r2SCAN+rVV10 gives the etch step (*Si)Si(OH)3 + H2O(g) + NH3(g) → *SiH + NH3(g) + Si(OH)4(g) (H2O breaking the last Si-Si back bond, with NH3 as the proton's relay; once the site has reacted with 2 H2O) on Si(110) with a monolayer of H (one on each outermost Si atom) (1.25 nm² cell) (remark: not checked against measurements; may include the relief of strain in an etched pit) a reaction energy from separated reactants to separated products of -2.49 eV, a reaction energy from separated reactants to adsorbed products of -3.30 eV and a ΔE<sub>des</sub> for removal of both gas-phase products of 0.81 eV.
HSE06 ΔSCF on r2SCAN geometries predicts that a Zn atom (neighbours O at 1.90, 2.01 and 2.07 Å; H at 1.68 Å; nearest metal Zn at 2.63 Å; 1.68 Å from the defect) at interstitial H (charge -1; as H on metal; nearest metals Zn at 1.7 Å, Zn at 1.8 Å, Zn at 2.8 Å, Zn at 3.0 Å and In at 3.0 Å) in amorphous In-Ga-Zn oxide (In:Ga:Zn = 1:1:2) (remark: not checked against measurements; a learned potential made the glass; usually not the lowest form at this charge; without the cell's charged background, about 0.2 eV higher per unit of positive charge) has a ΔBE(Zn 2p) relative to the Zn mean in the defect-free film of -0.55 eV.